Computed values

crystal, symmetry, system, method, remark, ¹¹⁵In isotropic hyperfine constant [MHz], ¹¹⁵In dipolar hyperfine coupling T (A∥ = A_iso + 2T) [MHz]
bixbyite In2O3, Ia-3, "N on O's site, charge +2, spin 1/2, about C1 symmetry, nucleus: In with 5 O at 2.11 to 2.23 Å and 1 N at 2.32 Å, 2.32 Å from the atom with the most spin", HSE06, the isotropic part lacks core polarization, -99.7, 2.63